Calculations on LaLuO3 (P2/c, No. 13) (superlattice with 2/2 periodicity) with PBEsol yield a mean electronic relative permittivity of 4.814 and a long-wavelength refractive index (mean over directions) of 2.194.
Calculations on zinc-blende GaN (F-43m) with LDA yield a mean electronic relative permittivity of 5.760, a long-wavelength refractive index (mean over directions) of 2.400 and a birefringence (extraordinary less ordinary index) of 0.000. When it is measured, the electronic permittivity is 5.35 (zinc blende, single crystal, 300 K) and the refractive index is 2.5 (zincblende, at 413 nm).
With PBEsol, we obtain for AlGaSe3 (Pmm2, No. 25) (superlattice with 1/1 periodicity) (remark: doubtful) a mean electronic relative permittivity of 7.252 and a long-wavelength refractive index (mean over directions) of 2.693.
With PBEsol, we obtain for MgZnC (F-43m, No. 216) (superlattice with 1/1 periodicity) (remark: doubtful) a mean electronic relative permittivity of 10.77 and a long-wavelength refractive index (mean over directions) of 3.282.
With r2SCAN+D3(BJ), we obtain for Cs2CAs2 (C2/m, No. 12) a mean electronic relative permittivity of 3.893 and a long-wavelength refractive index (mean over directions) of 1.973.
With PBEsol, we obtain for CuCNSe (R3m, No. 160) a mean electronic relative permittivity of 5.056 and a long-wavelength refractive index (mean over directions) of 2.249.
With EV93, we obtain for CuAgC4N6 (C2/m, No. 12) (superlattice with 1/1 periodicity) a mean electronic relative permittivity of 3.520 and a long-wavelength refractive index (mean over directions) of 1.876.
Calculations on YBiO3 (P3m1, No. 156) (superlattice with 1/1 periodicity) with PBEsol yield a mean electronic relative permittivity of 6.117, a long-wavelength refractive index (mean over directions) of 2.473 and a birefringence (extraordinary less ordinary index) of 0.003.
Calculations on ordered KBr0.5Cl0.5 (P4/mmm, No. 123) (superlattice with 1/1 periodicity) with r2SCAN+D4 yield a mean electronic relative permittivity of 2.356, a long-wavelength refractive index (mean over directions) of 1.535 and a birefringence (extraordinary less ordinary index) of -0.002.